First-principles data

Task: estimate the PET-MAD-S 1.6 (machine-learned potential) result for BeS (space group P42/mnm) (+3% biaxial strain in the (001) plane).
Answer: direction-averaged lattice contribution to the thermal conductivity at 300 K 56.35 W m-1 K-1, κph(300 K) perpendicular to the c axis 43.71 W m-1 K-1, lattice thermal conductivity parallel to c (300 K) 81.62 W m-1 K-1 and directionally averaged lattice thermal conductivity at 300 K without isotope scattering 58.59 W m-1 K-1